Computed values

## La1 Mn2 Si2 (I4/mmm)
r2SCAN meta-GGA results
enthalpy of formation: -0.63 eV per atom

## Bi6 Ca1 O20 P4 (P-1)
r2SCAN meta-GGA results
stiffness coefficient c24: 0.2 GPa
stiffness coefficient c25: 4.9 GPa
stiffness coefficient c26: -3.6 GPa
stiffness coefficient c34: 2.9 GPa
stiffness coefficient c35: -2.1 GPa
stiffness coefficient c36: 8.6 GPa

## Mn1 Ni1 O6 Ti2 (R3)
r2SCAN+U results
theoretical minimum direct band gap: 2.47 eV

## Sr3Cu2Si3 (Cmcm)
r2SCAN meta-GGA results
N(E_F): 0.51 per eV per atom